CHfSiW (R3m) / PET-OMAD-S (machine-learned potential) (remark: doubtful: it relaxed to a cell whose proportions differ from the given one's by over 8%) / volume per atom: 14.0 Å³/atom
La4SiSbTe2 (Imma) / SevenNet-0 (machine-learned potential) / formation energy: -1.28 eV/atom
Be2S3SeZn2 (P3m1) / PET-MAD-S 1.6 (machine-learned potential) / elastic modulus C44: 38.78 GPa / Poisson's ratio (Hill): 0.266 / longitudinal sound speed in the polycrystalline material: 5.986 km s⁻¹ / vt (polycrystal): 3.381 km s⁻¹ / Debye temperature from elastic constants: 429.4 K
Fe7Si (I4/mmm) / DFT-r2SCAN / density of states N(E) averaged over approximately EF ± 0.2 eV: 0.555 states/eV per atom / near-EF spin polarization: -35.72 % / maximum local spin moment: 2.725 μB